PBEsol predicts that a Ti cluster of 4 atoms on the Si(111) surface, each top Si site bearing a single CH3 (most stable structure located, not reacted with the substrate) (remark: the same calculation in r2SCAN+rVV10 missed its lab check; includes a change of depth between the clusters; a much lower form may have been missed; rests on an intact structure that is metastable against reacting with the surface; the flat form may be barely stable, or a saddle) has an energy to split into adsorbed clusters of 2 and 2 atoms of -0.06 eV.

PBEsol gives Sn_4 adsorbed on TMS-functionalized α-cristobalite SiO2(101) (2.4 O-TMS and 2.4 OH groups per nm²) (most stable structure located, not reacted with the substrate) (remark: the same calculation in r2SCAN+rVV10 missed its lab check) an energy to split into adsorbed clusters of 2 and 2 atoms of 3.92 eV.